DFT results

half-Heusler TaCoSn
functional: DFT-r2SCAN
electron density-of-states effective mass: 2.7 m₀
effective conduction band density of states (300 K): 1.1e+20 cm^-3
CB1–CB2 separation: 0.41 eV
effective mass of a hole (m*_h): 1.3 m₀
m*_DOS,h: 5.6 m₀
N_v at 300 K: 3.3e+20 cm^-3

K2NaNpBr8 (No. 10)
functional: r2SCAN+rVV10
electron density-of-states effective mass: 14 m₀
effective conduction band density of states (300 K): 1.4e+21 cm^-3
CB1–CB2 separation within the CBM spin channel: 0.61 eV
effective mass of a hole (m*_h): 19 m₀
m*_DOS,h: 12 m₀
N_v at 300 K: 1e+21 cm^-3

SnI2 (No. 186)
functional: r2SCAN+rVV10
electron density-of-states effective mass: 0.45 m₀
effective conduction band density of states (300 K): 7.5e+18 cm^-3
CB1–CB2 separation: 0.06 eV
effective mass of a hole (m*_h): 0.92 m₀
m*_DOS,h: 1.0 m₀
N_v at 300 K: 2.5e+19 cm^-3

La2Cd2AsPO2 (No. 99)
functional: DFT-r2SCAN
electron density-of-states effective mass: 0.54 m₀
effective conduction band density of states (300 K): 9.9e+18 cm^-3
CB1–CB2 separation: 0.05 eV
effective mass of a hole (m*_h): 0.47 m₀
m*_DOS,h: 1.5 m₀
N_v at 300 K: 4.6e+19 cm^-3